Simulation summary

pair of neutral Ni and Se atoms in vacuum, lowest electronic state found by scalar-relativistic r2SCAN -> HOMO energy at 0.6 Å -6.28 eV, HOMO energy at 0.7 Å -6.08 eV, HOMO energy at 0.8 Å -6.52 eV, HOMO energy at 0.9 Å -5.88 eV, HOMO energy at 1 Å -5.39 eV, HOMO energy at 1.1 Å -4.95 eV
pair of neutral Sr and Cs atoms in vacuum, lowest electronic state found by scalar-relativistic r2SCAN -> HOMO energy at 0.35 Å -4.38 eV, HOMO energy at 0.4 Å -3.80 eV, HOMO energy at 0.45 Å -3.49 eV, HOMO energy at 0.5 Å -4.62 eV, HOMO energy at 0.6 Å -3.63 eV, HOMO energy at 0.7 Å -2.84 eV
pair of neutral S and Mn atoms in vacuum, lowest electronic state found by scalar-relativistic r2SCAN -> HOMO energy at 0.2 Å -5.10 eV, HOMO energy at 0.25 Å -3.70 eV, HOMO energy at 0.3 Å -3.23 eV, HOMO energy at 0.35 Å -3.02 eV, HOMO energy at 0.4 Å -3.98 eV, HOMO energy at 0.45 Å -4.34 eV
pair of neutral H and Pt atoms in vacuum, lowest electronic state found by scalar-relativistic r2SCAN -> HOMO energy at 1.3 Å -6.05 eV
pair of neutral Ga and Se atoms in vacuum, lowest electronic state found by scalar-relativistic r2SCAN -> HOMO energy at 1.2 Å -4.30 eV, HOMO energy at 1.3 Å -4.76 eV, HOMO energy at 1.4 Å -5.16 eV, HOMO energy at 1.5 Å -5.51 eV, HOMO energy at 1.6 Å -5.80 eV, HOMO energy at 1.8 Å -6.25 eV
an isolated pair of neutral Be and Co atoms, lowest electronic state found by scalar-relativistic r2SCAN -> HOMO energy at 1.4 Å -4.51 eV, HOMO energy at 1.5 Å -4.34 eV, HOMO energy at 1.6 Å -4.16 eV
pair of neutral Lu and Bi atoms in vacuum, lowest electronic state found by scalar-relativistic r2SCAN -> HOMO energy at 1 Å -4.42 eV, HOMO energy at 1.1 Å -3.90 eV, HOMO energy at 1.2 Å -4.66 eV, HOMO energy at 1.3 Å -4.59 eV, HOMO energy at 1.4 Å -3.99 eV, HOMO energy at 1.5 Å -4.54 eV
an isolated pair of neutral Mg and P atoms, lowest electronic state found by scalar-relativistic r2SCAN -> HOMO energy at 1.5 Å -5.22 eV, HOMO energy at 1.6 Å -5.29 eV, HOMO energy at 1.8 Å -4.78 eV, HOMO energy at 2 Å -4.46 eV, HOMO energy at 2.2 Å -4.24 eV
pair of neutral Mg and S atoms in vacuum, lowest electronic state found by scalar-relativistic r2SCAN -> HOMO energy at 0.125 Å -3.85 eV, HOMO energy at 0.15 Å -4.19 eV, HOMO energy at 0.2 Å -4.70 eV, HOMO energy at 0.25 Å -5.11 eV, HOMO energy at 0.3 Å -5.27 eV, HOMO energy at 0.35 Å -5.05 eV
pair of neutral Cu and Pd atoms in vacuum, lowest electronic state found by scalar-relativistic r2SCAN -> HOMO energy at 1.3 Å -4.08 eV, HOMO energy at 1.4 Å -4.26 eV, HOMO energy at 1.5 Å -4.59 eV, HOMO energy at 1.6 Å -4.90 eV, HOMO energy at 1.8 Å -5.12 eV, HOMO energy at 2 Å -5.21 eV
pair of neutral Be and Ta atoms in vacuum, lowest electronic state found by scalar-relativistic r2SCAN -> HOMO energy at 0.15 Å -5.31 eV, HOMO energy at 0.2 Å -5.31 eV, HOMO energy at 0.25 Å -5.13 eV, HOMO energy at 0.3 Å -4.76 eV, HOMO energy at 0.35 Å -5.77 eV, HOMO energy at 0.4 Å -5.64 eV
an isolated pair of neutral Li and Os atoms, lowest electronic state found by scalar-relativistic r2SCAN -> HOMO energy at 0.4 Å -6.36 eV, HOMO energy at 0.45 Å -5.90 eV, HOMO energy at 0.5 Å -5.54 eV, HOMO energy at 0.6 Å -5.07 eV, HOMO energy at 0.7 Å -4.81 eV, HOMO energy at 0.8 Å -4.68 eV
pair of neutral Cr and Hg atoms in vacuum, lowest electronic state found by scalar-relativistic r2SCAN -> HOMO energy at 2.2 Å -3.95 eV, HOMO energy at 2.4 Å -4.04 eV, HOMO energy at 2.6 Å -4.07 eV
an isolated pair of neutral Ar and Ba atoms, lowest electronic state found by scalar-relativistic r2SCAN -> HOMO energy at 2 Å -2.85 eV, HOMO energy at 2.2 Å -2.86 eV, HOMO energy at 2.4 Å -2.88 eV, HOMO energy at 2.6 Å -2.90 eV, HOMO energy at 2.8 Å -2.93 eV, HOMO energy at 3 Å -2.96 eV
pair of neutral Cl and Ba atoms in vacuum, lowest electronic state found by scalar-relativistic r2SCAN -> HOMO energy at 2 Å -2.68 eV, HOMO energy at 2.2 Å -2.82 eV
isolated neutral Co–Co atom pair, lowest electronic state found by scalar-relativistic r2SCAN -> HOMO energy at 0.6 Å -4.86 eV, HOMO energy at 0.7 Å -4.38 eV, HOMO energy at 0.8 Å -4.48 eV, HOMO energy at 0.9 Å -4.48 eV, HOMO energy at 1 Å -4.52 eV, HOMO energy at 1.1 Å -3.99 eV
pair of neutral C and Ga atoms in vacuum, lowest electronic state found by scalar-relativistic r2SCAN -> HOMO energy at 0.4 Å -6.18 eV, HOMO energy at 0.45 Å -7.32 eV, HOMO energy at 0.5 Å -7.22 eV, HOMO energy at 0.6 Å -7.30 eV, HOMO energy at 0.7 Å -7.01 eV, HOMO energy at 0.8 Å -7.00 eV
pair of neutral H and Au atoms in vacuum, lowest electronic state found by scalar-relativistic r2SCAN -> HOMO energy at 0.3 Å -6.94 eV, HOMO energy at 0.35 Å -6.95 eV, HOMO energy at 0.4 Å -6.95 eV, HOMO energy at 0.45 Å -6.94 eV, HOMO energy at 0.5 Å -6.94 eV, HOMO energy at 0.6 Å -6.92 eV
an isolated pair of neutral Ga and Ru atoms, lowest electronic state found by scalar-relativistic r2SCAN -> HOMO energy at 0.7 Å -4.41 eV, HOMO energy at 0.8 Å -4.43 eV, HOMO energy at 0.9 Å -4.32 eV, HOMO energy at 1 Å -4.19 eV, HOMO energy at 1.1 Å -4.12 eV, HOMO energy at 1.2 Å -3.99 eV
pair of neutral Ar and V atoms in vacuum, lowest electronic state found by scalar-relativistic r2SCAN -> HOMO energy at 0.2 Å -6.13 eV, HOMO energy at 0.25 Å -4.72 eV, HOMO energy at 0.3 Å -3.88 eV, HOMO energy at 0.35 Å -4.26 eV, HOMO energy at 0.4 Å -4.05 eV, HOMO energy at 0.45 Å -4.25 eV
pair of neutral Ge and Hf atoms in vacuum, lowest electronic state found by scalar-relativistic r2SCAN -> HOMO energy at 0.35 Å -5.38 eV, HOMO energy at 0.4 Å -6.88 eV, HOMO energy at 0.45 Å -6.53 eV, HOMO energy at 0.5 Å -5.77 eV, HOMO energy at 0.6 Å -4.54 eV, HOMO energy at 0.7 Å -4.53 eV
pair of neutral He and Sr atoms in vacuum, lowest electronic state found by scalar-relativistic r2SCAN -> HOMO energy at 0.3 Å -3.90 eV, HOMO energy at 0.35 Å -3.57 eV, HOMO energy at 0.4 Å -3.13 eV, HOMO energy at 0.45 Å -2.80 eV, HOMO energy at 0.5 Å -2.60 eV, HOMO energy at 0.6 Å -3.69 eV
pair of neutral Mg and Pb atoms in vacuum, lowest electronic state found by scalar-relativistic r2SCAN -> HOMO energy at 2 Å -4.92 eV, HOMO energy at 2.2 Å -4.66 eV, HOMO energy at 2.4 Å -4.43 eV, HOMO energy at 2.6 Å -4.26 eV
pair of neutral Cr and Rh atoms in vacuum, lowest electronic state found by scalar-relativistic r2SCAN -> HOMO energy at 1.2 Å -3.58 eV, HOMO energy at 1.3 Å -3.65 eV, HOMO energy at 1.4 Å -3.71 eV, HOMO energy at 1.5 Å -3.74 eV, HOMO energy at 1.6 Å -3.16 eV, HOMO energy at 1.8 Å -3.79 eV
pair of neutral Fe and Xe atoms in vacuum, lowest electronic state found by scalar-relativistic r2SCAN -> HOMO energy at 0.3 Å -3.64 eV, HOMO energy at 0.35 Å -5.06 eV, HOMO energy at 0.4 Å -5.53 eV, HOMO energy at 0.45 Å -6.66 eV, HOMO energy at 0.5 Å -6.61 eV, HOMO energy at 0.6 Å -6.27 eV
an isolated pair of neutral H and Mo atoms, lowest electronic state found by scalar-relativistic r2SCAN -> HOMO energy at 0.6 Å -4.29 eV, HOMO energy at 0.7 Å -4.27 eV, HOMO energy at 0.8 Å -4.31 eV, HOMO energy at 0.9 Å -4.38 eV, HOMO energy at 1 Å -4.46 eV, HOMO energy at 1.1 Å -4.56 eV
pair of neutral Si and Cs atoms in vacuum, lowest electronic state found by scalar-relativistic r2SCAN -> HOMO energy at 2 Å -2.96 eV, HOMO energy at 2.2 Å -2.83 eV, HOMO energy at 2.4 Å -2.77 eV, HOMO energy at 2.6 Å -3.01 eV, HOMO energy at 2.8 Å -3.16 eV
pair of neutral Al and La atoms in vacuum, lowest electronic state found by scalar-relativistic r2SCAN -> HOMO energy at 1.2 Å -3.33 eV, HOMO energy at 1.3 Å -3.63 eV, HOMO energy at 1.4 Å -3.68 eV, HOMO energy at 1.5 Å -3.70 eV, HOMO energy at 1.6 Å -3.67 eV, HOMO energy at 1.8 Å -3.48 eV
pair of neutral Ca and Cu atoms in vacuum, lowest electronic state found by scalar-relativistic r2SCAN -> HOMO energy at 0.5 Å -4.16 eV, HOMO energy at 0.6 Å -3.04 eV, HOMO energy at 0.7 Å -2.68 eV, HOMO energy at 0.8 Å -2.66 eV, HOMO energy at 0.9 Å -2.71 eV, HOMO energy at 1 Å -2.75 eV
pair of neutral Y and Cs atoms in vacuum, lowest electronic state found by scalar-relativistic r2SCAN -> HOMO energy at 2.4 Å -2.89 eV, HOMO energy at 2.6 Å -2.91 eV, HOMO energy at 2.8 Å -2.83 eV, HOMO energy at 3 Å -2.69 eV, HOMO energy at 3.25 Å -2.48 eV
pair of neutral V and Zn atoms in vacuum, lowest electronic state found by scalar-relativistic r2SCAN -> HOMO energy at 2 Å -3.79 eV, HOMO energy at 2.2 Å -3.77 eV, HOMO energy at 2.4 Å -3.66 eV
an isolated pair of neutral Mo and Pb atoms, lowest electronic state found by scalar-relativistic r2SCAN -> HOMO energy at 2.6 Å -4.18 eV